When PdSb2 [Pa-3] is calculated with DFT-LDA, the DOS near EF (about ±0.4 eV) is 0.340 states/eV per atom.
We ran WC on TaMo [P4/nmm] (4 + 4 superlattice) and found that its DOS near EF (about ±0.4 eV) is 0.696 states/eV per atom.
When Ir₃Rh [Pm3̄m, cubic] is calculated with DFT (PBEsol), the DOS near EF (about ±0.4 eV) is 1.054 states/eV per atom, the Hill-averaged shear modulus GH is 225.0 GPa, the isotropic Young's modulus in the Voigt–Reuss–Hill (VRH) scheme is 560.9 GPa, the highest zone-center phonon frequency of the computed cell is 215.7 cm^-1, the mixing energy relative to Ir and Rh in the Fm3̄m structure is -13.75 meV/atom and the ν (Hill average) is 0.246.
When bcc elemental bismuth is calculated with DFT (PBE), the DOS near EF (about ±0.4 eV) is 0.678 states/eV per atom and the energy relative to the R3̄m phase is 135.3 meV/atom.
When CaCd3O4 [Pm-3m] is calculated with PBE+D3 (remark: doubtful), the DOS near EF (about ±0.4 eV) is 0.026 states/eV per atom.
We ran DFT (PBE) on ZrTaC2 [P4/mmm] (1 + 1 superlattice) (remark: doubtful) and found that its DOS near EF (about ±0.4 eV) is 0.276 states/eV per atom.
We ran r2SCAN meta-GGA on L12 lanthanum tristannide and found that its DOS near EF (about ±0.4 eV) is 0.527 states/eV per atom.
When AgPb [P4/mmm, tetragonal] is calculated with TPSS, the DOS near EF (about ±0.4 eV) is 0.367 states/eV per atom.
When ordered Ta₀.₇₅Nb₀.₂₅ [Fm3̄m, cubic] is calculated with LAK, the DOS near EF (about ±0.4 eV) is 1.209 states/eV per atom.
When ZrInN2 [P4/mmm] (1 + 1 superlattice) is calculated with DFT (PBEsol), the DOS near EF (about ±0.4 eV) is 0.284 states/eV per atom, the directionally averaged bare plasma frequency is 6.264 eV, the in-plane Drude plasma frequency is 6.658 eV, the ωp ∥ c is 5.390 eV, the ρ × λ (directional average) is 10.52 10⁻¹⁶ Ω m² and the in-plane ρλ product is 9.672 10⁻¹⁶ Ω m².
We ran DFT (PBE) on CsCl-type YCu and found that its DOS near EF (about ±0.4 eV) is 0.734 states/eV per atom.
We ran RPBE on B2 ruthenium monoaluminide [Pm3̄m, cubic] and found that its DOS near EF (about ±0.4 eV) is 0.746 states/eV per atom.
When rock-salt hafnium monocarbide is calculated with DFT (PBEsol), the DOS near EF (about ±0.4 eV) is 0.150 states/eV per atom, the directionally averaged bare plasma frequency is 3.555 eV and the ρ × λ (directional average) is 27.04 10⁻¹⁶ Ω m².
When Sc2SbP [P4/mmm] is calculated with LAK, the DOS near EF (about ±0.4 eV) is 0.105 states/eV per atom.
When SrCd3O4 [Pm-3m] is calculated with DFT-LDA (remark: doubtful), the DOS near EF (about ±0.4 eV) is 0.034 states/eV per atom.
We ran PW91 on rock-salt LaS [Fm-3m] and found that its DOS near EF (about ±0.4 eV) is 0.543 states/eV per atom.
When LaScP₂ [P4/mmm, tetragonal] is calculated with WC, the DOS near EF (about ±0.4 eV) is 0.189 states/eV per atom.
When ordered Zn₀.₅Cd₀.₅O [P4/mmm, tetragonal] is calculated with DFT-LDA (remark: doubtful), the DOS near EF (about ±0.4 eV) is 0.036 states/eV per atom.
We ran DFT (PBE) on YZr3B8 [P6/mmm] and found that its DOS near EF (about ±0.4 eV) is 0.157 states/eV per atom and its ΔH_mix relative to YB₂ (P6/mmm) and ZrB₂ (P6/mmm) is 9.152 meV/atom.
We ran MS2 on B2 AlNi [Pm3̄m, cubic] (remark: doubtful: the average over energy may be far from the value at the Fermi level itself, and can even change the other way) and found that its DOS near EF (about ±0.4 eV) is 0.423 states/eV per atom.
When TaTiC₂ [P4/mmm, tetragonal] (superlattice with a 1 + 1 repeat) is calculated with DFT (PBEsol), the DOS near EF (about ±0.4 eV) is 0.290 states/eV per atom, the directionally averaged bare plasma frequency is 6.286 eV, the in-plane Drude plasma frequency is 6.291 eV, the ωp ∥ c is 6.278 eV, the ρ × λ (directional average) is 9.287 10⁻¹⁶ Ω m² and the in-plane ρλ product is 9.274 10⁻¹⁶ Ω m².
When L12 trititanium aluminide is calculated with DFT (PBE), the DOS near EF (about ±0.4 eV) is 1.183 states/eV per atom and the mixing energy relative to Al and Ti in the Fm3̄m structure is -309.3 meV/atom.
When LaCd [R3̄m, rhombohedral] is calculated with TPSS, the DOS near EF (about ±0.4 eV) is 1.099 states/eV per atom.
We ran DFT (PBE) on TaTiAl₂ [P4/mmm, tetragonal] (superlattice with a 1 + 1 repeat) and found that its DOS near EF (about ±0.4 eV) is 0.672 states/eV per atom.
When YScCu₂ [Fm3̄m, cubic] is calculated with DFT (PBE), the DOS near EF (about ±0.4 eV) is 0.798 states/eV per atom, the Hill-averaged shear modulus GH is 31.30 GPa, the isotropic Young's modulus in the Voigt–Reuss–Hill (VRH) scheme is 82.94 GPa, the highest zone-center phonon frequency of the computed cell is 195.0 cm^-1, the ν (Hill average) is 0.325 and the longitudinal wave speed cL in a polycrystal is 4.619 km/s.
We ran r2SCAN+rVV10 on PdRh [P4/mmm, tetragonal] and found that its DOS near EF (about ±0.4 eV) is 1.596 states/eV per atom and its mixing energy relative to Pd and Rh in the Fm3̄m structure is 112.1 meV/atom.
We ran rSCAN on ordered Al₀.₂₅In₀.₇₅ [I4/mmm, tetragonal] and found that its DOS near EF (about ±0.4 eV) is 0.410 states/eV per atom.
We ran SCAN on rock-salt scandium monosulphide and found that its DOS near EF (about ±0.4 eV) is 0.468 states/eV per atom.
When ordered Al₀.₇₅In₀.₂₅ [Pm3̄m, cubic] is calculated with DFT (PBE), the DOS near EF (about ±0.4 eV) is 0.450 states/eV per atom.
When BaPd₂As₂ [Fmmm, orthorhombic] is calculated with r2SCAN meta-GGA, the DOS near EF (about ±0.4 eV) is 0.454 states/eV per atom.
We ran DFT (PBEsol) on ordered Hf₀.₅Ti₀.₅N [P4/nmm, tetragonal] (superlattice with a 2 + 2 repeat) and found that its DOS near EF (about ±0.4 eV) is 0.367 states/eV per atom, its Hill-averaged shear modulus GH is 172.9 GPa, its isotropic Young's modulus in the Voigt–Reuss–Hill (VRH) scheme is 428.7 GPa, its ν (Hill average) is 0.239, its longitudinal wave speed cL in a polycrystal is 7.086 km/s and its isotropic aggregate VS is 4.147 km/s.
We ran DFT-LDA on Sc₄AgRh₃ [Im3̄m, cubic] and found that its DOS near EF (about ±0.4 eV) is 0.598 states/eV per atom and its ΔH_mix relative to ScRh (Pm3̄m) and ScAg (Pm3̄m) is 43.57 meV/atom.